First-principles data

perovskite SrTiO3, (001) film at +0.5% biaxial strain, space group Ima2, pseudocubic axes a ≤ b | DFT (PBEsol) (remark: the same calculation in PBEsol on the r2SCAN+rVV10 structure missed its lab check; its symmetry isn't settled) | high-frequency dielectric constant along a: 6.05 | ε_∞ along b: 6.05 | high-frequency dielectric constant along c: 6.23
rock-salt MgO with 1 Be for Mg in 16 formula units, (111) film at 0% biaxial strain, space group R3m, pseudocubic axes a ≤ b ≤ c | DFT-LDA (remark: the same calculation in PBEsol on the r2SCAN+rVV10 structure missed its lab check) | high-frequency dielectric constant along a: 3.13 | ε_∞ along b: 3.13 | high-frequency dielectric constant along c: 3.13
KNbO3 with the perovskite structure, P4mm phase, (001) film, biaxial strain of -3%, a ≤ b in pseudocubic notation | DFT-LDA (remark: the same calculation in PBEsol on the r2SCAN+rVV10 structure missed its lab check) | high-frequency dielectric constant along a: 5.81 | ε_∞ along b: 5.81 | high-frequency dielectric constant along c: 4.71
Ruddlesden-Popper Sr4Ti3O10, (001) film clamped to the lattice of SrRuO3, space group Cmc21, the ideal Ruddlesden-Popper cell's axes a ≤ b | DFT (PBEsol) (remark: the same calculation in PBEsol on the r2SCAN+rVV10 structure missed its lab check; its symmetry isn't settled) | high-frequency dielectric constant along a: 5.73 | ε_∞ along b: 5.73 | high-frequency dielectric constant along c: 5.52
SrTiO3 with the perovskite structure, (001) film clamped to the lattice of SrNbO3, space group Ima2, pseudocubic axes a ≤ b | DFT-LDA (remark: the same calculation in PBEsol on the r2SCAN+rVV10 structure missed its lab check) | high-frequency dielectric constant along a: 5.54 | ε_∞ along b: 5.54 | high-frequency dielectric constant along c: 5.99
Sn-substituted perovskite SrTiO3 (6 Sn on Ti sites per 8 formula units), one special quasirandom structure, stress-free, space group P21, pseudo-cubic axes ordered a ≤ b ≤ c | PBEsol on r2SCAN+rVV10 geometries (remark: this method missed its lab check) | high-frequency dielectric constant along a: 4.61 | ε_∞ along b: 4.67 | high-frequency dielectric constant along c: 4.68
anatase-type TiO2, (101) film coherently strained by -1% in plane, C2/m, crystal frame of undistorted anatase | PBEsol on r2SCAN+rVV10 geometries (remark: this method missed its lab check) | high-frequency dielectric constant along a: 6.77 | ε_∞ along b: 6.97 | high-frequency dielectric constant along c: 6.25
anatase polymorph of TiO2 doped substitutionally with 1 Ga (for Ti) and interstitially with 1 Li per 16 formula units, lowest in energy of the arrangements tried, cell shape and volume relaxed, space group C2, parent anatase cell axes with a ≤ b | DFT (PBEsol) (remark: the same calculation in PBEsol on the r2SCAN+rVV10 structure missed its lab check) | high-frequency dielectric constant along a: 6.61 | ε_∞ along b: 6.61 | high-frequency dielectric constant along c: 6.07